First-principles data

protolytic cleavage of a ligand from TaCl5 by (CH3)3CNH2 yielding Ta((CH3)3CNH)Cl4 and HCl in the gas phase | ωB97M-V//ωB97X-D3(BJ) (remark: this method missed its lab check on transition metals' reaction enthalpies) | reaction enthalpy at 298 K: 10.4 kJ/mol | Gibbs energy of reaction at 100 °C and 1 bar: 18.1 kJ/mol | Gibbs energy of reaction at 200 °C and 1 bar: 20.6 kJ/mol | Gibbs energy of reaction at 300 °C and 1 bar: 23.0 kJ/mol | Gibbs energy of reaction at 400 °C and 1 bar: 25.3 kJ/mol